Calculated properties

formula	space group	theory	result
Sr₂Pd₄InSi₃	P4̄m2	r²SCAN	interband part of Im ε(ω) at a photon energy of 3 eV 4.0; interband part of Im ε(ω) at a photon energy of 5 eV 5.5
FeRhPd₂	P4mm	r²SCAN	interband part of Im ε(ω) at a photon energy of 0.5 eV 76; interband part of Im ε(ω) at a photon energy of 0.75 eV 68; interband part of Im ε(ω) at a photon energy of 1 eV 44; interband part of Im ε(ω) at a photon energy of 1.25 eV 35; interband part of Im ε(ω) at a photon energy of 1.5 eV 32; interband part of Im ε(ω) at a photon energy of 2 eV 24
AuAs3Te4	I4/mmm	r2SCAN+rVV10	interband part of Im ε(ω) at a photon energy of 0.5 eV 191; interband part of Im ε(ω) at a photon energy of 0.75 eV 78; interband part of Im ε(ω) at a photon energy of 1 eV 32; interband part of Im ε(ω) at a photon energy of 1.25 eV 24; interband part of Im ε(ω) at a photon energy of 1.5 eV 22; interband part of Im ε(ω) at a photon energy of 2 eV 15
Ti4TaC4	I4/m	r²SCAN	interband part of Im ε(ω) at a photon energy of 3 eV 13; interband part of Im ε(ω) at a photon energy of 5 eV 11
Ba₂Pd₆SbAs	R3̄m	r²SCAN	interband part of Im ε(ω) at a photon energy of 0.5 eV 46; interband part of Im ε(ω) at a photon energy of 0.75 eV 27; interband part of Im ε(ω) at a photon energy of 1 eV 14; interband part of Im ε(ω) at a photon energy of 1.25 eV 13; interband part of Im ε(ω) at a photon energy of 1.5 eV 14; interband part of Im ε(ω) at a photon energy of 2 eV 16
SrPtSn	C2/m	r²SCAN	interband part of Im ε(ω) at a photon energy of 3 eV 7.1; interband part of Im ε(ω) at a photon energy of 5 eV 5.9
La₅AsTe₄	I4/mmm	r2SCAN+rVV10	interband part of Im ε(ω) at a photon energy of 0.5 eV 17; interband part of Im ε(ω) at a photon energy of 0.75 eV 12; interband part of Im ε(ω) at a photon energy of 1 eV 3.9; interband part of Im ε(ω) at a photon energy of 1.25 eV 2.4; interband part of Im ε(ω) at a photon energy of 1.5 eV 2.3; interband part of Im ε(ω) at a photon energy of 2 eV 3.3
Ba₂RhPd₃Sb₄	P4̄m2	r²SCAN	interband part of Im ε(ω) at a photon energy of 0.5 eV 40; interband part of Im ε(ω) at a photon energy of 0.75 eV 36; interband part of Im ε(ω) at a photon energy of 1 eV 31; interband part of Im ε(ω) at a photon energy of 1.25 eV 21; interband part of Im ε(ω) at a photon energy of 1.5 eV 12; interband part of Im ε(ω) at a photon energy of 2 eV 8.8
Y₄Pt₃Cu	Pm	r²SCAN	interband part of Im ε(ω) at a photon energy of 0.5 eV 54; interband part of Im ε(ω) at a photon energy of 0.75 eV 50; interband part of Im ε(ω) at a photon energy of 1 eV 39; interband part of Im ε(ω) at a photon energy of 1.25 eV 26; interband part of Im ε(ω) at a photon energy of 1.5 eV 19; interband part of Im ε(ω) at a photon energy of 2 eV 12
LaMgPtAl	Cmc2₁	r²SCAN	interband part of Im ε(ω) at a photon energy of 3 eV 12; interband part of Im ε(ω) at a photon energy of 5 eV 6.9
Sc₃Ag₄Si₄	Immm	r²SCAN	interband part of Im ε(ω) at a photon energy of 0.5 eV 31; interband part of Im ε(ω) at a photon energy of 0.75 eV 21; interband part of Im ε(ω) at a photon energy of 1 eV 19; interband part of Im ε(ω) at a photon energy of 1.25 eV 18; interband part of Im ε(ω) at a photon energy of 1.5 eV 19; interband part of Im ε(ω) at a photon energy of 2 eV 24
Ti3Ni	Pm-3n	r²SCAN	interband part of Im ε(ω) at a photon energy of 3 eV 14; interband part of Im ε(ω) at a photon energy of 5 eV 9.9
La₃Mg₄Si₄	Immm	r²SCAN	interband part of Im ε(ω) at a photon energy of 3 eV 19; interband part of Im ε(ω) at a photon energy of 5 eV 7.7
Tm₂Ru₃Ge₅	Ibam	r²SCAN	interband part of Im ε(ω) at a photon energy of 3 eV 16; interband part of Im ε(ω) at a photon energy of 5 eV 12
CaLaAgGe	F4̄3m	r²SCAN	interband part of Im ε(ω) at a photon energy of 0.5 eV 35; interband part of Im ε(ω) at a photon energy of 0.75 eV 18; interband part of Im ε(ω) at a photon energy of 1 eV 14; interband part of Im ε(ω) at a photon energy of 1.25 eV 15; interband part of Im ε(ω) at a photon energy of 1.5 eV 22; interband part of Im ε(ω) at a photon energy of 2 eV 16
Y₃Pd₇Ge₄	C2/m	r²SCAN	interband part of Im ε(ω) at a photon energy of 0.5 eV 79; interband part of Im ε(ω) at a photon energy of 0.75 eV 58; interband part of Im ε(ω) at a photon energy of 1 eV 35; interband part of Im ε(ω) at a photon energy of 1.25 eV 24; interband part of Im ε(ω) at a photon energy of 1.5 eV 20; interband part of Im ε(ω) at a photon energy of 2 eV 16